Calculated properties

MgZn₂P₂ (P3̄m1), (112̄0) slab, 5.9 Å film
functional: WC
remark: doubtful: it includes the strain energy of another functional's geometry
specific surface energy: 0.9 J m⁻²

CoSn (P6₃/mmc)
functional: DFT-r2SCAN
mean density of states in a window of roughly ±0.2 eV centred on EF: 0.862 states/eV per atom
Fermi velocity averaged over the Fermi surface: 3.404 10⁵ m/s

MgCdHg₂Te₄ (R3m)
functional: DFT-r2SCAN
lattice parameter a: 4.633 angstrom
c-axis length: 45.19 angstrom

Mg₃YSc₃ (P6₃/m), (0001) slab, 13.1 Å film
functional: DFT (LDA)
remark: doubtful: it includes the strain energy of another functional's geometry
specific surface energy: 1.1 J m⁻²

RuSn2 (I4/mcm), Bi substituting for Ru, 12.5% Bi
functional: DFT-r2SCAN
mean density of states in a window of roughly ±0.4 eV centred on EF: 0.489 states/eV per atom

InGa₃Al₂N₄P₂ (C2)
functional: DFT-HSE06
remark: doubtful: it includes the strain energy of another functional's geometry
ΔHf: -0.4 eV per atom

MgTi4N5 (Immm), (001) surface, 7.5 Å film
functional: DFT-HSE06
mean density of states in a window of roughly ±0.2 eV centred on EF: 0.392 states/eV per atom

Mg₂SnSiP₄ (I4̄), Ge_Sn, 1 in 8
functional: HISS
calculated largest gap near EF: 2.553 eV
calculated occupied-unoccupied gap: 2.553 eV

InAl₂B₂As₅ (R3m), (112̄0) slab, 7.6 Å film
functional: DFT-r2SCAN
specific surface energy: 0.5 J m⁻²

LaRhGe (C2/m), (001) slab, 5.2 Å film
functional: DFT-r2SCAN
mean nearest-neighbour (NN) spacing: 2.481 angstrom
height difference between the highest and lowest nuclei in the film: 3.106 angstrom
minimum interatomic distance: 2.455 angstrom

Sc2NiAl (P4/mmm)
functional: DFT-r2SCAN
mean density of states in a window of roughly ±0.2 eV centred on EF: 0.556 states/eV per atom
Fermi velocity averaged over the Fermi surface: 3.974 10⁵ m/s

RbGdTe₄ (P4/nbm)
functional: PBEsol+SOC
maximum atom-resolved spin moment: 6.710 μB
maximum absolute m_orb over all atomic sites: 0.121 μB

Ga₆Te₅Se (Cm), sheet, 1 layer
functional: rVV10
ΔHf: -0.3 eV per atom

BaAg3Sb2 (P-1)
functional: DFT-HSE06
mean density of states in a window of roughly ±0.4 eV centred on EF: 0.185 states/eV per atom

LaAuAl (Imm2), (100) slab, 9.2 Å film
functional: DFT-HSE06
electron work function: 3.4 eV

RbLiCrO4 (P31c), F substituting for O (5-fold site), 1 in 24
functional: SCAN+rVV10
net spin magnetic moment per cell: 1 μB
maximum atom-resolved spin moment: 0.933 μB

MgCdZn4O6 (P3)
functional: evGW0@r²SCAN
calculated largest gap near EF: 2.245 eV
calculated occupied-unoccupied gap: 2.245 eV

Ca₅Mg₄Y (P4/mmm), (101) slab, 15.2 Å film
functional: DFT-r2SCAN
mean density of states in a window of roughly ±0.2 eV centred on EF: 1.083 states/eV per atom

Lu₆IrO₁₂ (R3̄)
functional: DFT-PBEsol
polycrystalline transverse sound velocity: 2.668 km s⁻¹
elastic-constant Debye temperature TD: 382.0 K

SrSiV₂O₈ (P3̄)
functional: DFT-HSE06
ΔHf: -2.7 eV per atom

Na₂Li₂IrO₄ (C2/m)
functional: DFT-r2SCAN
mean atomic volume: 11 A^3/atom

PtCo₇Si₃Ge (Pm)
functional: DFT-r2SCAN
mean density of states in a window of roughly ±0.4 eV centred on EF: 0.566 states/eV per atom
spin polarization ratio near the Fermi energy: -35.65 %
maximum atom-resolved spin moment: 1.303 μB

2H-BaNiO3 (P63/mmc), Lu substituting for Ba, 1 in 6
functional: BEEF-vdW
net spin magnetic moment per cell: 0.999 μB
maximum atom-resolved spin moment: 0.688 μB

Ta₄CS₅ (C2/m)
functional: MS1
remark: doubtful: it includes the strain energy of another functional's geometry
ΔHf: -0.9 eV per atom